DFT results

formula & space group & case & functional & remark & result \\
\hline
Mg$_{5}$PdAg$_{4}$ & P4/mmm & - & PBEsol & - & volume 17.2 Å³/atom \\
ScZr$_{2}$Bi(001) & Cmcm & 8.5 Å slab & r2SCAN & - & specific surface energy 1.42 J m-2 \\
SrZrAs2O8 & C2/m & - & r2SCAN+rVV10 & doubtful & average electron effective mass 1.00 m_0 \\
ZrPdSn & P63/mmc & neutral Pd vacancy, 36-atom cell & HSE03 & - & density of states within about 0.4 eV of the Fermi energy 0.546 states/eV per atom \\